Computed values

Ba2 Gd1 O6 U1 (space group #12) was studied in r2SCAN+U, where its minimum U–O interatomic distance equals 2.16 angstrom, its minimum Gd–O interatomic distance equals 2.29 angstrom and its minimum Ba–O interatomic distance equals 2.68 angstrom.
Within r2SCAN+rVV10, Au1 Eu1 Sb1 (space group #194) is found to have an optical absorption per unit volume of a small spherical particle in water between 400 and 700 nm of 14 μm²/μm³ and an optical absorption per unit volume of a small spherical particle in water between 700 and 1350 nm of 3.5 μm²/μm³.
Within DFT-r2SCAN, Ac2 O2 S1 (space group #164) is found to have a valence-band separation Ev1 − Ev2 of 0.00 eV.
Within DFT-r2SCAN, Er2Fe17C3 (space group R-3m) is found to have a g(EF) of 0.52 per eV per atom.
Within r2SCAN+rVV10, Pa1 S6 Sr1 U1 (space group #163) is found to have a minimum U–S interatomic distance of 2.61 angstrom, a minimum Pa–S interatomic distance of 2.64 angstrom and a minimum Sr–S interatomic distance of 3.02 angstrom.
F5 H4 Na1 (space group #88) was studied in r2SCAN+SOC, where its spin splitting ΔEVB equals 0.00 meV, its spin-splitting coefficient αVB equals 0.00 eV Å, its conduction band spin-splitting energy equals 0.00 meV and its CB spin-splitting coefficient α equals 0.00 eV Å.
Within r2SCAN+SOC, Ba1 F4 Sn1 (space group #38) is found to have a spin splitting ΔEVB of 0.00 meV, a conduction band spin-splitting energy of 0.00 meV and a CB spin-splitting coefficient α of 0.11 eV Å.
Within r2SCAN+U, Mn4O7F (space group C2) is found to have a total magnetic moment per atom of 1.1 μ_B/atom.